Calculated properties

| formula | space group | theory | result |
|---|---|---|---|
| Al2Na2Te3S | #5 | r²SCAN+rVV10 | d_NN(Al–S) 2.26 Å; d_NN(Al–Te) 2.61 Å; d_NN(Na–S) 2.79 Å |
| UCaO3 | #51 | r²SCAN+U | d_NN(U–O) 2.16 Å; d_NN(Ca–O) 2.31 Å |
| C12H8CdN8 | #15 | r²SCAN+rVV10 | d_NN(C–H) 1.08 Å; d_NN(N–N) 1.15 Å; d_NN(C–N) 1.33 Å; d_NN(C–C) 1.36 Å; d_NN(Cd–N) 2.36 Å |
| HfLa3Se6 | #58 | r²SCAN+rVV10 | d_NN(Hf–Se) 2.57 Å; d_NN(La–Se) 2.95 Å |
| ZnFe6La12 | #71 | r²SCAN | d_NN(Fe–Fe) 2.22 Å; d_NN(La–Fe) 2.83 Å; d_NN(La–Zn) 3.53 Å |
| In5Pd2Mg4 | #10 | r²SCAN | d_NN(Mg–Pd) 2.70 Å; d_NN(Pd–In) 2.77 Å; d_NN(In–In) 3.04 Å |
| TmHo2TbN4 | #10 | r²SCAN | d_NN(Ho–N) 2.42 Å; d_NN(Tm–N) 2.42 Å; d_NN(Tb–N) 2.44 Å |
| Ca2GdOsO6 | C2/m | r²SCAN | d_NN(Os–O) 1.96 Å; d_NN(Gd–O) 2.24 Å; d_NN(Ca–O) 2.35 Å |
| HfFe4B4 | P42/nmc | r²SCAN | d_NN(B–B) 1.74 Å; d_NN(Fe–B) 2.01 Å; d_NN(Hf–Fe) 2.75 Å |
| Sc4MnMgS8 | #160 | r²SCAN | d_NN(Mg–S) 2.44 Å; d_NN(Sc–S) 2.45 Å; d_NN(Mn–S) 2.56 Å |
| AlRu4Zr3 | #47 | r²SCAN | d_NN(Zr–Ru) 2.68 Å; d_NN(Ru–Al) 2.73 Å |
| Ag2Sr5N | #69 | r²SCAN+rVV10 | d_NN(Sr–N) 2.60 Å; d_NN(Ag–Ag) 2.91 Å |
| Mo4NbSc | #216 | r²SCAN | d_NN(Mo–Mo) 2.65 Å; d_NN(Nb–Mo) 3.11 Å; d_NN(Sc–Mo) 3.11 Å |
| MnMg3S4 | #215 | r²SCAN | d_NN(Mn–S) 2.43 Å; d_NN(Mg–S) 2.45 Å |
| MnBr2F8 | #2 | r²SCAN+rVV10 | d_NN(Mn–F) 1.77 Å; d_NN(Br–F) 1.85 Å |
| Ag5F6 | C2/m | r²SCAN | d_NN(Ag–F) 2.26 Å |
| Mg12Ca | #139 | r²SCAN | d_NN(Mg–Mg) 2.95 Å; d_NN(Ca–Mg) 3.66 Å |
| SnP | #164 | r²SCAN+rVV10 | d_NN(P–P) 2.18 Å; d_NN(Sn–P) 2.66 Å |
| CuBiIO6 | #15 | r²SCAN | d_NN(I–O) 1.86 Å; d_NN(Cu–O) 1.98 Å; d_NN(Bi–O) 2.34 Å |
| La5GeSe4 | #87 | r²SCAN+rVV10 | d_NN(La–Ge) 3.01 Å; d_NN(La–Se) 3.06 Å |
| CuMoTi2 | #123 | r²SCAN | d_NN(Ti–Mo) 2.68 Å; d_NN(Ti–Cu) 2.72 Å |
| YbRb3F6 | #14 | r²SCAN | d_NN(Yb–F) 2.14 Å; d_NN(Rb–F) 2.72 Å |
| CdNa2Rb2P2 | #166 | r²SCAN+rVV10 | d_NN(Cd–P) 2.38 Å; d_NN(Na–P) 3.11 Å; d_NN(Rb–P) 3.32 Å |
| PaYKS4 | #74 | r²SCAN+rVV10 | d_NN(Pa–S) 2.73 Å; d_NN(Y–S) 2.75 Å; d_NN(K–S) 2.92 Å |
| Pt2Pd3Ca8 | #65 | r²SCAN | d_NN(Ca–Pd) 2.99 Å; d_NN(Ca–Pt) 3.00 Å |
| Mg2Ni3Sb | R-3m | r²SCAN | d_NN(Ni–Sb) 2.47 Å; d_NN(Mg–Mg) 2.89 Å |
| C5H2F2N2O3 | #14 | r²SCAN+rVV10 | d_NN(C–H) 1.08 Å; d_NN(O–N) 1.22 Å; d_NN(C–F) 1.32 Å; d_NN(C–C) 1.37 Å |
| SnS2 | #72 | r²SCAN+rVV10 | d_NN(Sn–S) 2.42 Å |
| Ba2Mn2TiSi2O13P | #2 | r²SCAN+U | d_NN(P–O) 1.53 Å; d_NN(Si–O) 1.61 Å; d_NN(Ti–O) 1.75 Å; d_NN(Mn–O) 1.98 Å; d_NN(Ba–O) 2.58 Å |
| Al10Ru2Ce | #63 | r²SCAN | d_NN(Ru–Al) 2.57 Å; d_NN(Al–Al) 2.62 Å; d_NN(Ce–Al) 3.18 Å |
| Au3La2 | #166 | r²SCAN | d_NN(Au–Au) 2.73 Å; d_NN(La–Au) 3.20 Å |
| Pt3PdCa2Sb4 | #115 | r²SCAN | d_NN(Pt–Sb) 2.59 Å; d_NN(Pd–Sb) 2.69 Å; d_NN(Ca–Pd) 3.39 Å |